| Compound | Space group | System | Theory | Result |
|---|---|---|---|---|
| monoclinic SnZnSbAs | Cc | - | r2SCANh | computed least direct gap 0.58 eV; density 5.63 g/cm³; energy above competing phases 13 meV/atom |
| rhombohedral Ir2La3(11-20) slab | R-3 | - | DFT-r2SCAN | surface energy 0.79 J/m2 |
| monoclinic InHg2AgSe4 | Cm | - | r2SCAN+rVV10 | shear modulus 12 GPa; Young's modulus 33 GPa |
| hexagonal Y3SiN2(10-11) slab | P63/mmc | - | DFT-r2SCAN | surface energy 1.30 J/m2 |
| monoclinic Sc3MnZn4Ag8F28 | Pm | anion: F | DFT-r2SCAN | energy of hydrolysis to HF 0.18 eV per H₂O |
| W5Mo4 | I4/mmm | (110) surface | DFT-r2SCAN | work function 4.66 eV |
| rhombohedral Sr3As2O8 | R-3m | - | DFT-r2SCAN | density 4.96 g/cm³; energy above competing phases -162 meV/atom; cohesive energy 5.12 eV/atom |
| sanmartinite (WZnO4) | - | - | r2SCAN+U+rVV10, for its lowest face | surface energy 0.69 J/m²; ionisation energy of the face 7.43 eV |